First-principles data

Calculations on a surface Co atom (bonded to 9 Co, and to Cl and W of the adsorbate; 0.2 Å above the adsorbate-free surface's top heavy atom; one of 3 alike) beside intact adsorbed WCl5 on bare Co(0001) (coverage 1.19 per nm²) with PBEsol ΔSCF on r²SCAN+rVV10 geometries (remark: its lab check passed, but had no case like this; its calibration, in a metal, may not carry over; about the mean of a spin-split line) yield a core-level Co 2p3/2 binding energy (from the Fermi level, calibrated to one measured line) of 778.21 eV.